zinc blende InP (F-43m, cubic), In antisite on the P site, charge +2, spin 1, about C3v symmetry, nucleus: P with 4 In at 2.52 to 2.57 Å, 4.3 Å from the atom with the most spin, mean of 6 alike / DD-PBE0 on HSE06 geometries (remark: the ground state is unsure; the isotropic part lacks core polarization) / isotropic hfcc a(³¹P): 21.6 MHz / anisotropic part of the ³¹P hyperfine tensor, (A∥ − a_iso)/2: 10.7 MHz
zinc blende GaP, complex of a substitutional Cd impurity at the Ga site and a substitutional Zn impurity at the Ga site, charge -1, spin 1/2, about Cs symmetry, nucleus: P with 4 Ga at 2.36 to 2.37 Å, 7.55 Å from the atom with the most spin / r2SCAN on HSE06 geometries (remark: the isotropic part lacks core polarization) / isotropic hfcc a(³¹P): 19.4 MHz / anisotropic part of the ³¹P hyperfine tensor, (A∥ − a_iso)/2: 11.2 MHz